{"compound": "NaZnBi", "space_group": "P4/nmm", "method": "PBE", "formation energy [eV per atom]": -0.21}